{"formula": "low quartz (SiO2)", "case": "Mg_Si–V_O center, charge 0, atom: O with 1 Si at 1.55 Å and 1 Mg at 1.82 Å, 1.8 Å from the defect", "xc": "r2SCAN ΔSCF", "remark": "such values missed their lab check; an unsure alignment", "O 1s core-level shift (CLS) referenced to the ideal bulk crystal [eV]": -2.57, "initial-state component of the oxygen 1s XPS chemical shift, referenced to the defect-free host [eV]": -2.37}